Simulation summary

LAK run on InSi5 in P4/mmm, No. 123, using the InAl5 cell parameters finished: DOS within ~0.2 eV of E_F = 0.428 states/eV per atom
Tersoff (force field) run on Si7Ge in P-43m finished: average volume per atom = 20.3 Å3/atom
HLE17 run on TaNb5N6 in P-6m2, No. 187 finished: DOS within ~0.4 eV of E_F = 0.226 states/eV per atom
DFT (PBEsol) run on MgZn2S2Se in P3m1, -1% biaxial strain in the (0001) plane finished: average volume per atom = 21.1 Å3/atom